According to DFT (r2SCAN), Ti2MnPdSb2 (#160) has a shear modulus of elasticity of 51 GPa and a modulus of elasticity of 132 GPa.
At the HSE06, as a correction to r²SCAN+rVV10 level, the (100) surface of BaLaCuS3 (Pnma) (remark: about 0.5 eV more on a face of like energy) shows an ionisation energy calculated with HSE06 of 4.85 eV and a HSE06 electron affinity of the most stable surface of 2.95 eV.
At the DFT (r2SCAN) level, a (11-1) slab of Na2CuF4 (#14) shows a surface energy γ of 0.38 J/m^2.
According to DFT (r2SCAN), a (102) slab of Cu11Ga3 (#38) has a surface energy γ of 1.46 J/m^2.